DFT results

With LDA, we obtain for Ca<sub>4</sub>Te<sub>3</sub>O (Pm-3m, cubic) (remark: doubtful: it includes the strain energy of another functional's geometry) an energy of mixing from CaO and CaTe in the Fm-3m structure of 435.1 meV/atom.

With RPA@r²SCAN, we obtain for Ca2TeO (P4/mmm) (remark: doubtful: the cell and its end members may not have kept one structure) an energy of mixing from CaO and CaTe in the Fm-3m structure of 725.9 meV/atom.